Simulation summary

| formula | space group | case | theory | remark | result | observed |
|---|---|---|---|---|---|---|
| arsenic(V) fluoride (AsF₅) | I4/m, No. 87 | (121) surface plane | r²SCAN+rVV10 | - | surface energy per unit area 0.08 J/m² | - |
| Pb2RhOsO6 | C2/m | - | r²SCAN | - | formation energy from the elements -1.06 eV per atom | - |
| Y₉Sb₇O₂₄ | R3m, No. 160 | - | r²SCANh | - | V/N 15.4 Å^3/atom | - |
| Mn₅Fe₂S₈ | Cm, No. 8 | - | r²SCAN | - | modulus of rigidity (G) 17 GPa; E-modulus 45 GPa | - |
| Fe4Mo3O15 | P3 | - | r²SCAN+U | the magnetic order is undecided | largest atomic magnetic moment 3.89 Bohr magnetons; μ_0M_s 0.00 T; lowest energy among non-FM spin configurations, referenced to FM -140 meV per magnetic atom | - |
| Sc₂ZrTaN₅ | C2/m, No. 12 | - | r²SCAN | - | V/N 12.7 Å^3/atom | - |
| FeGa2Sn | I-4 | - | r²SCAN | - | calculated density 6.68 g/cm3; energy relative to competing phases 82 meV/atom; cohesion energy 3.40 eV per atom; density of states at the Fermi energy 0.30 per eV per atom | - |
| Mg₄BAsSe₄ | Cm, No. 8 | - | r²SCAN+rVV10 | - | calculated lowest direct bandgap 1.41 eV | - |
| TaNi3CuZn2Ga | P4/nmm | - | r²SCAN | - | magnetization M 0.00 Bohr magnetons per atom | - |
| BaSr2MoSe6 | P1 | - | r²SCAN | - | formation energy from the elements -1.60 eV per atom | - |
| NiGeO₃ | R3̄, No. 148 | - | spin-polarised G₀W₀@HSE06 (with r²SCAN+U's spin-orbit coupling added) | - | conduction-band-edge exchange splitting ΔEex (G₀W₀/HSE06 + SOC) 0.00 eV; G0W0(HSE06) quasiparticle gap including SOC 5.59 eV; E(lowest empty d) − E_CBM (G₀W₀/HSE06 + SOC) 0.96 eV | - |
| Re₆Mn₂₃ | Fmm2, No. 42 | - | r²SCAN | - | formation energy from the elements 0.04 eV per atom | - |
| TiP₂S₆ | Fdd2, No. 43 | - | r²SCAN | - | formation energy from the elements -0.70 eV per atom | - |
| KVH₃ | Pm3̄m, No. 221 | - | r²SCAN+rVV10 | - | formation energy from the elements -0.28 eV per atom | - |
| MgCd2FeSn2O8 | P2221 | - | HSE | - | formation energy from the elements -1.69 eV per atom | - |
| Ni₂SiTe₄ | R3̄m, No. 166 | - | r²SCAN+rVV10 | - | calculated VBM–CBM gap 0.00 eV | - |
| Ca₆La₄Fe₄Nb₄As₃PN₁₂S₂ | Amm2, No. 38 | (001) surface plane, spin-restricted | GGA-PBEsol | - | surface energy per unit area 0.64 J/m² | - |
| Mn₄Rh₂IrPt | I4/mmm, No. 139 | - | r²SCAN | - | formation energy from the elements -0.51 eV per atom | - |
| manganese mononitride (MnN) | F4̄3m, No. 216 | - | r²SCAN | - | largest atomic magnetic moment 2.84 Bohr magnetons; μ_0M_s 0.00 T; spin polarization ratio at the Fermi energy (absolute value) 0.00 %; lowest energy among non-FM spin configurations, referenced to FM -151 meV per magnetic atom | MnN (θ, tetragonally distorted rocksalt, I4/mmm): ordered moment = 3.3 μB (for Mn, 298 K, neutron powder diffraction) |
| HfFe₄Si₂ | Pnnm, No. 58 | element: Fe | r²SCAN | - | site-to-site spread in ⁵⁷Fe isomer shift (δ_max − δ_min) 0.09 mm/s; ⁵⁷Fe quadrupole splitting 0.53 mm/s | - |
| CoCrZrO₅ | P2₁/c, No. 14 | - | r²SCAN+U | - | calculated VBM–CBM gap 1.63 eV | - |
| NiHf₂O₅ | Cc, No. 9 | - | r²SCAN+U | - | formation energy from the elements -3.15 eV per atom | - |
| Tb₄FeNi₃C₃ | Ama2, No. 40 | - | r²SCAN | - | spin polarisation of the current along its most favourable direction 4 %; maximum altermagnetic splitting ΔE_max 0.47 eV; mean altermagnetic spin-splitting energy ⟨ΔE⟩ 0.049 eV | - |
| MgAuInSe₂ | P3̄m1, No. 164 | - | r²SCAN+rVV10 | - | V/N 23.6 Å^3/atom | - |